First-principles data

Task: estimate the rev-vdW-DF2 result for pseudomorphic Co on bare TiN(100) (remark: the same calculation in r2SCAN+rVV10 missed its lab check on wetting).
Answer: energy per atom to add monolayer 1 from the unstrained bulk metal (negative if it wets) 1.43 eV, energy per atom to add monolayer 2 from the unstrained bulk metal -0.28 eV, energy per atom to add monolayer 3 from the unstrained bulk metal 0.15 eV, change in surface energy from the first monolayer, against the bulk metal 2.57 J/m² and binding energy per atom of the first monolayer against free atoms (positive if bound) 3.74 eV

Q: What does rev-vdW-DF2 give for a pseudomorphic Ti overlayer on W(100) (remark: the same calculation in r2SCAN+rVV10 missed its lab check on wetting)?
A: The energy per atom to add monolayer 1 from the unstrained bulk metal (negative if it wets) is -1.54 eV, the energy per atom to add monolayer 2 from the unstrained bulk metal is -0.02 eV, the energy per atom to add monolayer 3 from the unstrained bulk metal is 0.14 eV, the change in surface energy from the first monolayer, against the bulk metal is -2.45 J/m², the binding energy per atom of the first monolayer against free atoms (positive if bound) is 6.92 eV and the energy per atom to bury the first monolayer under the substrate's top layer is 1.42 eV.

Task: estimate the rev-vdW-DF2 result for a pseudomorphically strained Mg thin film on an adsorbate-free TiN(100) substrate (remark: the same calculation in r2SCAN+rVV10 missed its lab check on wetting).
Answer: energy per atom to add monolayer 1 from the unstrained bulk metal (negative if it wets) -0.06 eV, energy per atom to add monolayer 2 from the unstrained bulk metal 0.07 eV, energy per atom to add monolayer 3 from the unstrained bulk metal 0.07 eV, change in surface energy from the first monolayer, against the bulk metal -0.10 J/m² and binding energy per atom of the first monolayer against free atoms (positive if bound) 1.43 eV

Q: What does r2SCAN+rVV10 give for a pseudomorphic Pt overlayer on Ir(111) (remark: this method missed its lab check on wetting)?
A: The energy per atom to add monolayer 1 from the unstrained bulk metal (negative if it wets) is -0.37 eV, the energy per atom to add monolayer 2 from the unstrained bulk metal is -0.03 eV, the energy per atom to add monolayer 3 from the unstrained bulk metal is 0.07 eV, the change in surface energy from the first monolayer, against the bulk metal is -0.94 J/m², the binding energy per atom of the first monolayer against free atoms (positive if bound) is 6.48 eV and the energy per atom to bury the first monolayer under the substrate's top layer is 0.62 eV.

Q: What does RPBE give for pseudomorphic Mo on bare TiN(111), ending in Ti (remark: the same calculation in r2SCAN+rVV10 missed its lab check on wetting; the slab's magnetism may be an artefact)?
A: The energy per atom to add monolayer 1 from the unstrained bulk metal (negative if it wets) is 0.53 eV, the energy per atom to add monolayer 2 from the unstrained bulk metal is -0.02 eV, the energy per atom to add monolayer 3 from the unstrained bulk metal is 0.41 eV, the change in surface energy from the first monolayer, against the bulk metal is 1.10 J/m² and the binding energy per atom of the first monolayer against free atoms (positive if bound) is 5.12 eV.

Task: estimate the r2SCAN+rVV10 result for a pseudomorphic V overlayer on Ni(100) (remark: this method missed its lab check on wetting).
Answer: energy per atom to add monolayer 1 from the unstrained bulk metal (negative if it wets) 0.11 eV, energy per atom to add monolayer 2 from the unstrained bulk metal -0.22 eV, change in surface energy from the first monolayer, against the bulk metal 0.30 J/m² and binding energy per atom of the first monolayer against free atoms (positive if bound) 4.80 eV

Task: estimate the r2SCAN+rVV10 result for pseudomorphic Os on Cu(110) (remark: this method missed its lab check on wetting; a stack has a lower form in a 2×2 cell).
Answer: energy per atom to add monolayer 1 from the unstrained bulk metal (negative if it wets) 2.09 eV, energy per atom to add monolayer 2 from the unstrained bulk metal -0.09 eV, change in surface energy from the first monolayer, against the bulk metal 3.74 J/m², binding energy per atom of the first monolayer against free atoms (positive if bound) 6.47 eV and energy per atom to bury the first monolayer under the substrate's top layer -0.86 eV

Q: What does r2SCAN+rVV10 give for a pseudomorphic Pt overlayer on Au(110) (remark: this method missed its lab check on wetting)?
A: The energy per atom to add monolayer 1 from the unstrained bulk metal (negative if it wets) is 0.73 eV, the change in surface energy from the first monolayer, against the bulk metal is 0.98 J/m², the binding energy per atom of the first monolayer against free atoms (positive if bound) is 5.38 eV and the energy per atom to bury the first monolayer under the substrate's top layer is -0.41 eV.